Relaxed structures from a DFT study of these cases:
- an O vacancy with added F near the interface of amorphous HfO2 on amorphous SiO2
- an O vacancy near the interface of amorphous HfO2 on amorphous SiO2

They can include metastable forms and reference structures, such as a clean host or a free molecule. Learned potentials proposed many of the starting structures, and made any amorphous part.

A periodic cell (Hf40O149Si35, charge -2, net moment 2 μB), relaxed in r2SCAN:
224
Lattice="11 0 0 0 11 0 0 0 24.3671" pbc="T T T"
O 6.917 3.634 0.108
Si 7.88 2.315 0.209
Hf 8.015 7.311 0.201
Hf 3.276 10.779 0.173
O 1.181 3.207 0.543
O 0.667 8.741 0.521
Hf 4.281 7.626 0.882
O 6.924 1.202 0.954
O 9.24 2.75 1.012
Hf 10.54 4.585 1.147
O 1.607 0.247 1.182
O 6.208 7.994 1.25
O 8.692 5.707 1.376
Hf 10.773 10.41 1.415
O 8.957 8.632 1.494
Hf 7.226 10.035 1.55
O 3.935 0.885 1.819
O 3.376 9.258 1.876
O 8.948 0.118 1.991
Hf 2.16 2.06 2.074
O 0.585 5.876 2.281
O 3.429 6.702 2.439
O 4.118 3.354 2.505
Hf 5.604 1.942 2.701
O 0.123 1.332 2.773
O 7.346 2.96 2.947
O 5.767 10.774 2.943
O 0.204 9.116 2.995
Hf 9.219 1.873 3.116
O 9.798 4.09 3.152
Hf 7.86 4.945 3.173
Hf 1.643 7.627 3.236
O 1.456 3.419 3.384
O 7.55 9.211 3.409
O 5.959 5.482 3.522
Hf 3.696 10.434 3.499
Hf 9.336 8.308 3.588
Hf 4.023 5.082 3.661
O 2.507 0.987 3.892
O 8.309 6.653 4.163
Hf 0.372 4.979 4.302
O 8.178 0.616 4.401
O 2.218 5.963 4.538
O 0.001 7.131 4.518
O 2.782 8.736 4.474
O 5.359 1.677 4.65
Hf 6.633 10.181 4.916
Hf 1.141 2.02 5.02
O 10.046 2.372 5.078
O 4.633 10.195 5.246
O 3.855 3.864 5.278
O 7.616 4.428 5.37
O 6.166 8.202 5.423
O 4.53 6.282 5.546
O 9.358 9.07 5.451
O 0.289 0.21 5.563
Hf 6.664 6.252 5.744
O 1.323 3.905 5.803
O 10.102 5.24 5.86
Hf 9.254 0.216 6.101
Hf 4.205 8.347 6.124
Hf 4.48 2.234 6.379
Hf 9.089 3.596 6.52
Hf 10.211 7.24 6.465
O 2.389 1.495 6.645
Hf 2.759 5.207 6.568
O 7.364 10.598 6.752
O 8.239 6.874 6.97
O 8.426 1.801 7.098
O 0.577 8.612 7.104
Hf 1.074 10.615 7.267
O 0.948 6.142 7.386
O 4.998 0.596 7.507
O 6.019 2.92 7.538
O 2.833 9.67 7.515
O 3.367 6.981 7.57
O 0.053 3.063 7.844
O 5.189 8.842 7.819
O 3.58 3.735 7.853
O 6.074 5.856 7.908
O 10.048 10.618 7.866
Hf 6.885 1.063 8.243
O 8.891 4.372 8.345
Hf 1.954 2.522 8.643
Hf 1.796 7.834 8.553
Hf 0.046 4.759 8.909
Hf 7.94 6.122 8.883
O 1.042 0.679 8.96
O 9.93 6.779 9.002
Hf 4.196 10.437 8.992
Hf 5.279 4.054 9.225
Hf 5.055 7.481 9.276
O 3.542 1.361 9.473
O 6.264 10.48 9.556
O 8.544 1.195 9.665
O 7.056 7.699 9.747
O 3.369 8.566 9.729
O 0.593 9.11 9.791
O 4.239 5.803 9.878
Hf 10.29 10.943 9.902
O 6.109 2.291 10.039
O 1.31 6.384 10.012
O 7.038 4.69 10.125
Hf 8.177 2.989 10.58
O 10.002 3.904 10.674
Hf 10.574 7.641 10.739
O 9.233 9.307 10.74
O 3.934 3.723 10.904
Hf 7.215 9.406 10.957
O 4.156 10.702 11.248
Hf 2.762 5.5 11.345
O 5.274 8.414 11.337
O 10.723 1.095 11.405
Hf 4.169 1.801 11.405
Hf 0.636 2.879 11.377
O 8.98 6.598 11.597
Si 4.314 9.418 12.211
O 7.335 10.905 12.223
O 1.573 4.352 12.274
O 0.719 7.119 12.342
O 7.913 2.491 12.431
O 2.389 1.713 12.463
O 5.47 1.681 12.903
O 2.868 9.098 12.881
Si 7.026 1.266 13.033
O 3.651 6.284 13.01
O 7.435 8.152 12.956
Si 8.493 6.879 13.086
O 5.28 9.668 13.529
Si 1.734 1.445 13.915
O 7.778 5.679 13.915
Si 0.317 6.997 13.89
O 9.732 7.365 14.014
O 1.255 10.886 14.047
O 0.575 2.614 14.078
Si 6.368 8.647 14.134
Si 2.041 9.457 14.236
Si 4.403 6.204 14.415
O 0.54 5.491 14.495
O 7.455 0.996 14.596
O 4.926 4.666 14.633
O 5.625 7.292 14.582
O 9.454 3.865 14.713
O 1.093 8.211 14.65
Si 0.059 3.974 14.865
O 2.809 1.74 15.064
Si 8.264 4.829 15.213
O 7.306 9.396 15.223
O 3.069 9.652 15.464
Si 7.791 10.891 15.699
O 3.557 6.515 15.8
O 7.067 3.974 15.883
Si 5.457 3.93 15.981
O 4.972 2.41 16.23
O 9.354 10.978 16.17
O 0.42 3.817 16.432
O 8.856 5.801 16.379
Si 3.475 1.884 16.512
Si 3.437 9.938 16.99
O 7.01 0.171 17.09
O 0.493 1.239 17.082
O 4.972 9.569 17.243
O 3.386 0.506 17.321
O 4.795 4.704 17.253
Si 4.182 6.202 17.27
O 2.594 2.879 17.445
Si 10.074 0.548 17.508
Si 0.991 2.751 17.496
O 5.479 7.089 17.616
Si 9.018 5.743 17.984
O 2.504 9.095 17.994
Si 6.215 10.17 18.056
O 9.235 1.71 18.286
O 3.077 6.525 18.407
O 9.062 4.237 18.519
O 10.304 6.589 18.464
O 7.072 8.881 18.545
O 10.278 10.385 18.613
O 7.748 6.362 18.715
Si 6.534 7.371 18.792
O 0.38 3.074 18.961
Si 2.616 7.927 19.107
Si 9.767 2.967 19.175
O 5.827 0.016 19.377
O 1.196 7.735 19.785
Si 10.683 7.227 19.904
Si 9.764 10.118 20.136
O 5.905 7.121 20.253
O 3.666 8.403 20.258
O 9.78 8.514 20.309
O 8.269 10.671 20.372
Si 6.827 0.353 20.602
O 6.981 1.949 20.74
O 9.434 2.812 20.742
O 10.504 6.114 21.072
Si 4.661 7.52 21.199
O 10.723 10.894 21.182
Si 8.084 2.739 21.633
O 3.811 6.232 21.671
O 6.158 10.787 21.946
O 7.565 4.221 21.985
O 5.31 8.363 22.431
Si 0.298 0.319 22.639
O 0.861 1.858 22.564
O 0.963 7.496 22.617
O 2.461 4.099 22.736
O 5.051 4.206 22.743
Si 10.625 6.524 22.657
Si 3.728 5.132 22.885
O 1.603 10.271 22.883
O 8.29 1.934 23.03
O 9.341 7.346 23.126
Si 6.088 9.648 23.069
Si 6.548 4.594 23.209
Si 1.891 2.757 23.464
Si 1.487 8.698 23.535
O 6.691 6.12 23.618
O 10.774 5.273 23.669
O 3.085 8.658 23.841
O 7.488 9.314 23.794
O 10.343 0.04 23.876
O 3.071 1.736 23.91
O 3.767 5.961 24.254
O 5.23 10.208 24.332

A periodic cell (Hf40O149Si35, charge -2, net moment 2 μB), relaxed in r2SCAN:
224
Lattice="11 0 0 0 11 0 0 0 24.3671" pbc="T T T"
O 7.038 3.701 0.075
Si 7.982 2.371 0.209
Hf 8.042 7.373 0.183
Hf 3.314 10.798 0.232
O 1.259 3.267 0.583
O 0.79 8.772 0.597
O 6.993 1.248 0.89
Hf 4.312 7.626 0.931
O 9.31 2.789 1.075
O 1.617 0.33 1.249
Hf 10.574 4.612 1.187
O 6.237 8.037 1.216
O 8.729 5.81 1.419
O 9.018 8.726 1.431
Hf 10.813 10.441 1.44
Hf 7.254 10.111 1.501
O 3.95 0.925 1.874
O 3.486 9.329 1.862
O 8.987 0.172 2.006
Hf 2.206 2.133 2.152
O 0.592 5.907 2.288
O 4.106 3.381 2.524
O 3.374 6.72 2.457
Hf 5.615 1.971 2.698
O 0.133 1.407 2.939
O 7.342 3.011 2.885
O 5.813 10.823 2.93
O 0.182 9.164 3.042
Hf 9.212 1.926 3.159
O 9.768 4.128 3.231
Hf 7.829 4.988 3.151
Hf 1.573 7.59 3.265
O 7.524 9.174 3.321
O 1.482 3.508 3.435
O 5.919 5.546 3.445
Hf 9.319 8.322 3.474
Hf 3.689 10.472 3.529
Hf 3.993 5.117 3.678
O 2.51 1.027 3.966
O 8.297 6.676 4.3
O 8.15 0.621 4.389
Hf 0.337 5.022 4.357
O 10.877 7.122 4.471
O 2.772 8.774 4.454
O 5.348 1.73 4.629
O 2.196 5.995 4.628
Hf 6.654 10.127 4.871
Hf 1.056 2.042 5.04
O 9.916 2.352 5.211
O 7.526 4.397 5.221
O 4.664 10.226 5.242
O 3.83 3.878 5.294
O 6.117 8.205 5.413
O 9.27 9.143 5.364
O 4.536 6.275 5.547
O 0.277 0.203 5.749
Hf 6.615 6.234 5.724
O 1.228 3.895 5.886
Hf 9.2 0.37 6.101
O 10.041 5.29 6.097
Hf 4.138 8.369 6.105
Hf 4.417 2.226 6.332
Hf 9.858 7.352 6.282
Hf 8.83 3.713 6.573
Hf 2.72 5.18 6.564
O 2.401 1.661 6.652
O 7.301 10.645 6.721
O 8.012 7.074 7.054
O 8.334 1.855 7.155
O 0.493 8.111 7.161
Hf 0.844 10.14 7.312
O 3.148 7.054 7.418
O 2.792 9.752 7.353
O 4.892 0.587 7.53
O 5.924 2.926 7.543
O 9.827 10.425 7.844
O 3.436 3.699 7.916
O 5.09 8.755 7.893
O 1.251 5.549 8.026
O 5.725 5.81 8.08
Hf 6.767 0.986 8.218
O 0.079 2.983 8.207
Hf 1.894 2.254 8.571
O 8.785 4.109 8.622
Hf 7.793 5.985 8.794
Hf 1.706 7.423 8.81
O 0.976 0.435 8.858
Hf 4.036 10.339 8.933
Hf 5.096 4.027 9.186
O 9.765 6.5 9.196
Hf 10.906 4.623 9.286
Hf 4.92 7.356 9.316
O 3.431 1.286 9.537
O 8.467 1.164 9.624
O 0.456 8.936 9.611
O 6.123 10.453 9.591
O 3.213 8.508 9.676
O 6.955 7.57 9.768
Hf 10.138 10.897 9.81
O 3.715 5.82 9.933
O 6.051 2.254 9.996
O 6.824 4.693 10.173
Hf 8.03 3.039 10.356
O 1.044 6.261 10.513
O 9.092 9.287 10.621
Hf 10.387 7.656 10.833
O 3.978 3.618 10.925
Hf 7.078 9.298 10.917
O 9.794 3.912 10.955
O 10.712 1.093 11.27
O 5.157 8.305 11.309
O 3.948 10.585 11.279
Hf 4.278 1.67 11.402
Hf 2.528 4.975 11.368
O 9.006 6.632 11.942
O 7.438 10.82 12.134
Si 4.209 9.292 12.194
O 2.601 1.891 12.431
O 8.281 2.315 12.366
Hf 10.431 2.619 12.405
O 0.334 7.963 12.541
O 5.717 1.716 12.795
Si 7.215 1.166 12.955
O 0.866 4.181 13.019
O 3.356 5.801 13.048
O 7.263 8.18 12.99
O 2.966 8.657 13.018
Si 8.421 7.067 13.345
O 5.222 9.75 13.425
Si 1.924 1.44 13.816
O 0.357 1.744 13.936
O 2.134 10.868 14.023
Si 0.067 7.657 14.081
Si 6.153 8.644 14.131
O 7.759 5.855 14.201
O 9.645 4.062 14.32
Si 4.264 6.013 14.347
O 9.466 7.835 14.333
O 5.32 7.283 14.367
Si 2.362 9.343 14.37
O 7.602 0.891 14.516
Si 0.258 4.585 14.475
O 5.066 4.611 14.614
O 0.404 6.17 14.614
O 1.004 8.667 14.919
O 2.762 2.224 14.958
Si 8.4 4.741 15.181
O 7.048 9.36 15.289
O 3.422 9.26 15.599
Si 7.68 10.829 15.715
O 7.212 3.797 15.771
O 3.454 6.28 15.753
O 0.698 3.948 15.892
Si 5.587 3.915 15.98
O 4.931 2.467 16.322
O 9.197 10.872 16.32
Si 3.375 2.015 16.418
O 9.162 5.413 16.433
O 3.095 0.513 16.916
O 0.281 1.462 16.886
O 6.773 0.295 16.965
Si 3.357 9.94 17.059
Si 0.886 2.966 17.159
O 5.079 4.846 17.229
Si 4.213 6.232 17.187
O 2.484 2.919 17.438
O 5.337 7.381 17.395
Si 9.999 0.664 17.494
O 4.748 9.843 17.801
Si 8.941 5.725 18
O 2.341 9.102 17.997
O 7.631 6.587 18.182
Si 6.174 10.412 18.162
O 9.123 1.818 18.264
O 3.126 6.521 18.352
O 0.138 3.488 18.507
O 10.201 6.551 18.548
O 7.043 9.081 18.497
Si 6.452 7.569 18.556
O 10.405 10.607 18.652
O 8.689 4.352 18.803
Si 9.667 3.111 19.098
Si 2.601 7.901 19.065
O 6.021 0.334 19.453
O 1.224 7.586 19.778
Si 10.68 7.228 19.932
O 5.901 7.173 20.027
O 3.642 8.406 20.21
Si 9.903 10.216 20.151
O 9.882 8.605 20.253
O 8.417 10.77 20.434
Si 7.023 0.536 20.686
O 9.673 2.875 20.706
O 7.211 2.121 20.812
O 10.481 6.165 21.134
Si 4.731 7.573 21.088
O 10.889 10.913 21.222
Si 8.357 2.873 21.667
O 3.956 6.278 21.668
O 7.818 4.348 22.016
O 6.31 10.966 21.999
O 5.421 8.502 22.232
O 0.957 1.895 22.627
Si 0.407 0.353 22.691
O 5.212 4.243 22.662
Si 10.667 6.573 22.706
O 1.016 7.532 22.654
O 2.601 4.124 22.767
Si 3.881 5.157 22.867
Si 6.139 9.739 23.014
O 1.708 10.3 22.969
O 8.533 2.051 23.057
Si 6.694 4.655 23.164
O 9.415 7.443 23.164
Si 1.997 2.803 23.519
O 6.771 6.188 23.559
Si 1.577 8.706 23.585
O 10.805 5.316 23.709
O 7.512 9.363 23.777
O 10.415 0.043 23.892
O 3.177 8.627 23.854
O 3.156 1.768 23.969
O 3.93 5.953 24.258
O 5.258 10.281 24.267

A periodic cell (Hf40O149Si35), relaxed in r2SCAN:
224
Lattice="11 0 0 0 11 0 0 0 24.3671" pbc="T T T"
O 6.95 3.696 0.106
Hf 8.006 7.356 0.129
Hf 3.272 10.816 0.149
Si 7.9 2.372 0.188
O 1.155 3.251 0.524
O 0.69 8.783 0.51
Hf 4.296 7.672 0.82
O 6.941 1.267 0.952
O 9.253 2.799 1.015
Hf 10.573 4.632 1.12
O 1.612 0.298 1.187
O 6.218 8.044 1.201
O 8.709 5.824 1.428
O 8.979 8.711 1.394
Hf 10.78 10.461 1.361
Hf 7.216 10.086 1.475
O 3.955 0.931 1.801
O 3.371 9.298 1.844
O 8.954 0.16 1.964
Hf 2.19 2.115 2.022
O 0.654 5.891 2.231
O 3.464 6.759 2.412
O 4.16 3.421 2.475
Hf 5.631 1.99 2.652
O 0.128 1.379 2.819
O 7.359 3.047 2.948
O 5.783 10.808 2.902
O 0.2 9.177 2.959
Hf 9.22 1.908 3.072
O 9.82 4.142 3.177
Hf 7.906 5.005 3.179
Hf 1.651 7.68 3.162
O 1.475 3.457 3.345
O 7.532 9.201 3.321
Hf 9.332 8.341 3.408
Hf 3.705 10.48 3.455
Hf 4.059 5.152 3.6
O 6.007 5.576 3.565
O 2.515 1.025 3.852
Hf 0.42 5.017 4.277
O 8.378 6.709 4.282
O 8.179 0.641 4.362
O 10.958 7.143 4.364
O 2.761 8.788 4.441
O 2.232 6.011 4.515
O 5.402 1.7 4.604
Hf 6.644 10.195 4.839
Hf 1.143 2.014 4.97
O 10.02 2.353 5.108
O 4.647 10.252 5.209
O 3.975 3.929 5.255
O 9.327 9.136 5.315
O 7.648 4.475 5.388
O 6.163 8.246 5.428
O 4.512 6.355 5.496
O 0.306 0.212 5.684
O 1.368 3.915 5.736
Hf 6.591 6.287 5.7
O 10.208 5.313 5.96
Hf 9.223 0.351 6.072
Hf 4.16 8.428 6.093
Hf 9.916 7.339 6.188
Hf 4.52 2.257 6.307
O 2.495 1.651 6.532
Hf 9.094 3.644 6.491
Hf 2.856 5.209 6.5
O 7.315 10.698 6.687
O 8.13 6.887 7.009
O 0.519 8.161 7.069
O 8.44 1.864 7.153
Hf 0.841 10.185 7.264
O 2.773 9.709 7.431
O 3.337 7.045 7.464
O 4.924 0.639 7.559
O 5.998 2.933 7.559
O 0.104 3.094 7.826
O 1.299 5.652 7.794
O 5.142 8.876 7.83
O 9.845 10.409 7.819
O 3.493 3.735 7.879
O 5.987 5.841 7.928
Hf 6.834 1.03 8.231
Hf 1.907 2.278 8.434
O 8.902 4.337 8.379
Hf 1.78 7.553 8.656
O 0.935 0.549 8.753
Hf 7.893 6.102 8.898
Hf 10.946 4.7 8.985
Hf 4.108 10.408 8.968
O 9.908 6.611 9.108
Hf 5.194 4.06 9.21
Hf 5.022 7.466 9.241
O 3.366 1.353 9.531
O 0.514 9.016 9.598
O 6.221 10.474 9.557
O 8.51 1.177 9.669
O 7.024 7.676 9.746
O 3.297 8.522 9.681
O 4.091 5.812 9.81
Hf 10.191 10.882 9.835
O 6.03 2.267 10.055
O 6.979 4.671 10.111
O 1.253 6.324 10.22
Hf 8.076 2.963 10.567
O 9.988 3.782 10.74
O 9.189 9.294 10.732
Hf 10.524 7.63 10.791
O 3.99 3.745 11.005
Hf 7.152 9.387 10.976
O 4.118 10.687 11.234
O 10.842 0.973 11.314
O 5.207 8.393 11.299
Hf 4.21 1.787 11.422
Hf 0.539 2.817 11.526
Hf 2.829 5.45 11.454
O 8.963 6.582 11.655
Si 4.271 9.4 12.207
O 7.34 10.895 12.213
O 1.486 4.379 12.25
O 2.389 1.751 12.446
O 7.894 2.473 12.413
O 0.609 7.294 12.425
O 5.471 1.64 12.924
O 2.831 9.081 12.881
O 7.376 8.127 12.956
Si 7.033 1.24 13.051
O 3.658 6.267 13.087
Si 8.451 6.872 13.141
O 5.269 9.656 13.494
Si 1.777 1.47 13.931
O 7.739 5.654 13.938
O 0.587 2.641 14.019
Si 0.245 7.072 13.969
O 9.65 7.385 14.105
O 1.286 10.922 14.051
Si 6.345 8.656 14.159
Si 2.03 9.469 14.254
O 0.517 5.536 14.486
Si 4.41 6.198 14.502
O 7.494 1.002 14.592
O 9.467 3.863 14.677
O 4.954 4.669 14.697
O 5.603 7.318 14.652
O 1.05 8.266 14.728
Si 0.065 4.009 14.857
O 2.84 1.81 15.065
Si 8.271 4.805 15.224
O 7.316 9.42 15.202
O 3.103 9.658 15.435
Si 7.843 10.896 15.696
O 7.098 3.939 15.916
O 3.534 6.483 15.862
Si 5.489 3.929 16.046
O 9.413 10.988 16.131
O 4.992 2.41 16.282
O 0.457 3.82 16.403
O 8.892 5.776 16.366
Si 3.487 1.895 16.539
Si 3.475 9.938 16.964
O 7.098 0.191 17.096
O 0.521 1.259 17.075
O 5.035 9.646 17.149
O 3.35 0.502 17.306
O 4.856 4.727 17.316
Si 4.15 6.185 17.343
Si 10.098 0.569 17.488
Si 1.011 2.769 17.499
O 2.614 2.901 17.463
O 5.367 7.17 17.709
Si 9 5.76 17.977
O 2.586 9.047 17.956
Si 6.25 10.204 18.028
O 9.257 1.741 18.25
O 9.06 4.269 18.546
O 3.017 6.463 18.465
O 10.264 6.641 18.453
O 7.077 8.904 18.537
O 7.682 6.358 18.634
O 10.272 10.405 18.596
Si 6.515 7.408 18.805
O 0.388 3.108 18.951
Si 2.617 7.914 19.109
Si 9.775 2.987 19.161
O 5.829 0.056 19.334
O 1.174 7.812 19.761
Si 10.671 7.275 19.883
Si 9.752 10.149 20.117
O 5.964 7.177 20.303
O 3.671 8.396 20.257
O 9.757 8.548 20.311
O 8.264 10.715 20.365
Si 6.814 0.387 20.569
O 6.966 1.98 20.738
O 9.44 2.808 20.728
O 10.519 6.149 21.047
Si 4.677 7.537 21.203
O 10.727 10.924 21.156
Si 8.087 2.761 21.609
O 3.838 6.239 21.663
O 6.117 10.805 21.897
O 7.573 4.245 21.965
O 0.873 1.899 22.534
O 5.284 8.378 22.467
Si 0.302 0.364 22.598
Si 10.633 6.564 22.622
O 0.974 7.531 22.603
O 2.457 4.142 22.729
O 5.054 4.211 22.759
Si 3.74 5.152 22.876
O 1.609 10.321 22.873
O 8.299 1.971 23.022
Si 6.07 9.688 23.034
O 9.351 7.392 23.088
Si 6.556 4.618 23.184
Si 1.878 2.805 23.444
Si 1.492 8.741 23.508
O 6.699 6.148 23.586
O 10.76 5.322 23.657
O 7.482 9.364 23.748
O 10.352 0.094 23.845
O 3.089 8.71 23.815
O 3.049 1.803 23.96
O 3.777 5.992 24.244
O 5.24 10.27 24.317

A periodic cell (Hf40O149Si35, charge -2), relaxed in r2SCAN:
224
Lattice="11 0 0 0 11 0 0 0 24.3671" pbc="T T T"
O 6.902 3.653 0.123
Hf 3.272 10.817 0.114
Si 7.872 2.336 0.209
Hf 8.016 7.319 0.181
O 1.205 3.204 0.506
O 0.645 8.772 0.461
Hf 4.291 7.675 0.838
O 6.913 1.217 0.942
O 9.238 2.772 1
O 1.607 0.276 1.109
Hf 10.572 4.594 1.132
O 6.224 8.005 1.249
O 8.717 5.728 1.364
Hf 10.772 10.438 1.359
O 8.965 8.65 1.458
Hf 7.228 10.046 1.531
O 3.931 0.903 1.775
O 3.329 9.252 1.864
O 8.949 0.143 1.954
Hf 2.146 2.063 2.059
O 0.623 5.882 2.249
O 3.474 6.719 2.4
O 4.147 3.377 2.471
O 0.13 1.336 2.716
Hf 5.615 1.955 2.665
O 7.359 2.978 2.937
O 0.226 9.139 2.939
O 5.771 10.773 2.902
Hf 9.242 1.89 3.093
Hf 7.891 4.963 3.149
O 9.822 4.109 3.15
Hf 1.69 7.659 3.188
O 1.461 3.423 3.36
O 7.59 9.246 3.399
O 5.999 5.515 3.514
Hf 9.368 8.319 3.514
Hf 3.708 10.443 3.467
Hf 4.064 5.102 3.616
O 2.513 0.994 3.862
O 8.36 6.67 4.152
Hf 0.417 5.004 4.289
O 8.219 0.641 4.381
O 2.258 5.983 4.496
O 0.032 7.15 4.461
O 2.791 8.754 4.459
O 5.372 1.654 4.609
Hf 6.654 10.219 4.898
Hf 1.193 2.037 5.042
O 10.09 2.395 5.08
O 3.918 3.873 5.236
O 4.65 10.207 5.207
O 7.665 4.463 5.349
O 6.197 8.229 5.402
O 9.419 9.06 5.408
O 4.555 6.304 5.515
O 0.325 0.22 5.554
Hf 6.68 6.288 5.724
O 1.382 3.935 5.763
O 10.186 5.302 5.901
Hf 9.289 0.279 6.098
Hf 4.224 8.38 6.118
Hf 4.472 2.209 6.337
Hf 10.162 7.344 6.367
Hf 9.118 3.654 6.473
Hf 2.862 5.227 6.522
O 2.441 1.481 6.616
O 7.439 10.61 6.707
O 8.249 6.917 6.959
O 8.478 1.857 7.099
O 0.631 8.504 7.104
Hf 1.108 10.557 7.238
O 5.07 0.577 7.44
O 5.984 2.953 7.445
O 3.423 7.011 7.537
O 2.889 9.666 7.456
O 1.157 5.949 7.559
O 5.245 8.846 7.806
O 10.092 10.578 7.826
O 0.224 3.136 7.882
O 3.514 3.78 7.862
O 6.114 5.856 7.875
Hf 6.915 1.108 8.228
O 8.961 4.39 8.322
Hf 1.832 7.75 8.6
Hf 2.009 2.477 8.774
O 1.104 0.627 8.923
Hf 7.965 6.145 8.881
Hf 4.249 10.436 8.945
Hf 0.037 4.788 8.951
O 9.959 6.762 9.027
Hf 5.352 4.051 9.183
Hf 5.077 7.487 9.27
O 3.696 1.381 9.401
O 6.284 10.509 9.534
O 8.627 1.157 9.633
O 7.075 7.712 9.748
O 3.389 8.562 9.692
O 6.345 2.341 9.849
O 4.267 5.801 9.834
O 0.615 9.078 9.768
Hf 10.329 10.93 9.888
O 7.102 4.72 10.107
O 1.327 6.379 10.115
Hf 8.236 2.965 10.563
O 10.092 3.891 10.661
Hf 10.582 7.656 10.774
O 9.248 9.328 10.751
O 4.099 3.694 10.859
Hf 7.223 9.439 10.95
O 4.045 10.688 11.198
Hf 2.832 5.389 11.314
O 5.261 8.456 11.321
O 10.709 1.083 11.396
Hf 3.835 1.766 11.412
Hf 0.704 2.831 11.472
O 8.982 6.619 11.634
Si 4.256 9.433 12.194
O 7.245 10.939 12.202
O 7.818 2.508 12.395
O 1.722 4.26 12.373
O 0.649 7.181 12.406
O 2.227 1.572 12.623
O 5.318 1.709 12.796
O 3.651 6.316 12.948
O 7.426 8.194 12.946
O 2.819 9.136 12.925
Si 6.868 1.313 12.975
Si 8.47 6.909 13.114
O 5.226 9.7 13.505
O 7.744 5.704 13.93
Si 0.259 6.995 13.942
Si 1.564 1.367 14.066
O 0.431 2.569 14.131
O 9.682 7.39 14.085
Si 6.328 8.688 14.097
O 1.113 10.804 14.201
Si 1.997 9.42 14.305
Si 4.38 6.243 14.367
O 0.447 5.456 14.478
O 5.609 7.318 14.524
O 7.272 1.053 14.557
O 4.87 4.698 14.603
O 1.099 8.142 14.737
O 9.36 3.861 14.812
Si 10.968 3.958 14.906
O 2.641 1.717 15.192
O 7.231 9.449 15.203
Si 8.183 4.867 15.252
O 3.043 9.662 15.517
Si 7.639 10.968 15.669
O 3.561 6.594 15.764
O 6.974 4.028 15.915
Si 5.364 3.964 15.963
O 9.194 0.087 16.165
O 4.881 2.443 16.191
O 8.764 5.851 16.416
O 0.407 3.83 16.456
Si 3.418 1.897 16.574
O 6.803 0.208 17.039
O 0.393 1.256 17.097
Si 3.373 9.95 17.051
O 4.66 4.715 17.225
Si 4.212 6.27 17.222
O 3.445 0.516 17.374
O 4.861 9.456 17.392
Si 9.959 0.582 17.504
Si 0.933 2.752 17.53
O 2.537 2.849 17.547
O 5.627 6.999 17.499
Si 8.998 5.766 18.008
O 2.367 9.197 18.057
Si 6.14 10.166 18.06
O 9.141 1.722 18.331
O 10.331 6.56 18.449
O 3.173 6.683 18.384
O 9.001 4.248 18.511
O 7.088 8.915 18.473
O 10.16 10.382 18.57
Si 6.561 7.402 18.742
O 7.811 6.436 18.833
O 0.309 3.081 18.985
Si 2.592 8.007 19.131
Si 9.699 2.987 19.191
O 5.799 10.993 19.404
O 1.202 7.676 19.804
Si 10.679 7.208 19.894
Si 9.721 10.111 20.115
O 5.829 7.212 20.162
O 3.6 8.493 20.316
O 9.791 8.51 20.288
O 8.225 10.63 20.423
Si 6.795 0.345 20.623
O 6.956 1.943 20.741
O 9.39 2.849 20.762
O 10.481 6.102 21.064
O 10.698 10.921 21.124
Si 4.629 7.566 21.173
Si 8.039 2.752 21.639
O 3.816 6.246 21.625
O 7.511 4.23 21.988
O 6.107 10.814 21.976
O 5.319 8.354 22.423
O 0.848 1.879 22.517
Si 0.281 0.341 22.581
Si 10.624 6.526 22.641
O 0.964 7.496 22.59
O 2.44 4.13 22.7
O 5.015 4.225 22.77
O 1.579 10.287 22.815
Si 3.701 5.169 22.857
O 8.26 1.95 23.032
O 9.338 7.347 23.108
Si 6.078 9.646 23.068
Si 6.515 4.607 23.225
Si 1.895 2.767 23.41
Si 1.477 8.724 23.483
O 6.67 6.132 23.632
O 10.78 5.281 23.659
O 10.33 0.069 23.825
O 3.09 1.736 23.798
O 3.074 8.706 23.799
O 7.489 9.324 23.774
O 3.727 6.024 24.21
O 5.221 10.163 24.355
